First-principles data

[RPBE//rev-vdW-DF2] fragmentation of surface-bound Mo(HI)(NH)I₃ into surface-bound Mo(NH)I₃ and HI on the (001) face of beta-Mo₂N terminated by molybdenum and nitrogen (remark: this method puts whole depositions too far uphill; the program warned about an electronic state): energy change of the surface reaction, each species adsorbed on its own = -0.29 eV
[one-shot HSE06 on r2SCAN+rVV10 orbitals and geometries] slab model of the orthorhombic Pca21 ZrO₂ (111) surface (free-standing, 5 cation layers), bulk P ∥ c, clean slab (remark: not checked against measurements; the k-mesh can miss a band edge): χ (bulk CBM, P⁺ surface) = 1.87 eV, electron affinity from the bulk CBM at the negative polar surface = 3.30 eV
[ωB97M-V//ωB97X-D3(BJ)] dissociative electron attachment to gas-phase Mo(C₄H₆)(CO)₃ producing Mo(C₄H₆)(CO)₂⁻ and CO, ligand: butadiene (remark: not checked against measurements): thermodynamic threshold (T = 0 K) = 0.40 eV
[r2SCAN + T-matrix and Boltzmann transport] ZnInGaO4 in R3m, Er on Ga's site, ordered model, neutral, 1e20 defects/cm³ (remark: this method missed its lab check; the real, disordered material conducts heat much less well): mean phonon scattering rate at 0.5 THz due solely to defect-induced IFC changes = 0.0033 ns⁻¹, mean phonon scattering rate at 1 THz due solely to defect-induced IFC changes = 0.057 ns⁻¹, mean phonon scattering rate at 1.5 THz due solely to defect-induced IFC changes = 0.35 ns⁻¹, mean phonon scattering rate at 2 THz due solely to defect-induced IFC changes = 2.3 ns⁻¹, mean phonon scattering rate at 3 THz due solely to defect-induced IFC changes = 28 ns⁻¹, mean phonon scattering rate at 4 THz due solely to defect-induced IFC changes = 29 ns⁻¹
[PBEsol] single Au adatom on a monolayer of Au adopting the in-plane lattice of Ru(0001) (remark: not checked against measurements; the added element's arrangement is assumed): hopping diffusion barrier E_hop along the lowest-barrier direction = 0.095 eV
[LAK on r2SCAN geometries] non-crystalline In–Ga–Zn oxide with [In]:[Ga]:[Zn] = 1:1:2, O atom (bonded to 2 In and 2 Zn; 3.17 Å from the defect) at an O vacancy (charge 0; the missing O was bonded to 1 In, 1 Ga and 1 Zn; nearest metals Ga at 1.4 Å, In at 1.8 Å, Zn at 2.4 Å, Zn at 3.2 Å and Zn at 3.3 Å) (remark: such values missed their lab check; a learned potential made the glass): NQCC C_Q for ¹⁷O = 2.15 MHz
[PBEsol on HSE06 geometries] alpha-quartz SiO₂ in P3₂21, (C_Si–N_O) defect complex, charge 0, spin 1/2, about C1 symmetry, nucleus: O with 2 Si at 1.62 Å, 2.71 Å from the atom with the most spin: Fermi contact hyperfine coupling a_iso of ¹⁷O = -2.64 MHz, ¹⁷O dipolar hyperfine coupling T (A∥ = a_iso + 2T) = -1.32 MHz, ¹⁷O NQCC = -5.42 MHz, net spin within the atom's Voronoi cell = 0.007 electrons
[LAK on r2SCAN geometries] non-crystalline In–Ga–Zn oxide with [In]:[Ga]:[Zn] = 3:1:2, O atom (bonded to 3 In and 1 Zn; 3.17 Å from the defect) at an O vacancy (charge 0; the missing O was bonded to 3 In; nearest metals In at 1.8 Å, In at 1.8 Å, In at 2.1 Å, Ga at 3.6 Å and Zn at 3.7 Å) (remark: such values missed their lab check; a learned potential made the glass): NQCC C_Q for ¹⁷O = 1.69 MHz
[rev-vdW-DF2 with spin-orbit coupling] 4-layer stack of InSe in AbbA BccB CbbC BccB stacking, bottom-up stacking notation, uppercase anions (remark: not checked against measurements): E_VBM relative to the top-surface vacuum level, at k = Γ + 0.15(K − Γ) = -5.630 eV, VBM weight on layer 1 from the bottom = 17 %, VBM weight on layer 2 from the bottom = 35 %, VBM weight on layer 3 from the bottom = 33 %, VBM weight on layer 4 from the bottom = 15 %, E_C(Γ) − E_vac,top = -5.027 eV
[r2SCAN] N on O's site in amorphous In-Ga-Zn oxide (In:Ga:Zn = 2:1:1), at an O site originally bonded to Zn at 1.98 Å, In at 2.07 Å, In at 2.15 Å, In at 2.28 Å (remark: a learned potential made the glass; not checked against measurements, and a related check on crystals missed; the RPA puts such levels lower in energy; one site in one model): (+/−) charge transition level below the CBM = 0.40 eV
[r2SCAN] C at the Σ3 (110) twist grain boundary in bcc Mo, one solute atom per 0.84 nm² (remark: not checked against measurements): solute energy at the most stable free-surface site on either side of the fracture, relative to interstitial solution in bulk Mo (negative = segregates) = -1.70 eV
[harmonic transition-state theory on r2SCAN+rVV10//rev-vdW-DF2] B–N bond cleavage in adsorbed BN on Ir(211), leaving B* and N* (remark: the same calculation in rev-vdW-DF2 missed its lab check on barriers; the barrier may be too low, as DFT didn't follow the whole path): log10(k_f/s⁻¹) at 200 °C = -0.6, log10(k_f/s⁻¹) at 300 °C = 1.8, log10(k_f/s⁻¹) at 400 °C = 3.4, log10(k_rev/s⁻¹) at 300 °C, per site at unit coverages = 0.2